Sc5P4S [I4/mmm] / r2SCAN / elastic stiffness coefficient c$_{33}$ 232.0 GPa / elastic stiffness coefficient c$_{44}$ 60.59 GPa / Poisson's ratio from the Hill-averaged bulk and shear moduli 0.215 / longitudinal sound velocity v$_{l}$ (polycrystalline) 7.673 km s⁻¹ / polycrystalline transverse sound velocity 4.625 km s⁻¹ / Debye temperature (elastic) 574.9 K
trigonal Ba$_{3}$Mg$_{2}$Cu$_{2}$As$_{4}$ [P$\bar{3}$m1, trigonal], uniaxial strain ε = +1% along [11$\bar{2}$0] / HSE06 / average lateral strain -0.172 %
hexagonal La$_{2}$Zn$_{2}$SiGe [P$\bar{6}$m2, hexagonal] / mBEEF / mean atomic volume 22.6 Å³/atom
rhombohedral In$_{7}$P$_{2}$As$_{3}$Sb$_{2}$ [R3m, rhombohedral] / PET-OMat-S (machine-learned potential) / formation energy per atom -0.17 eV/atom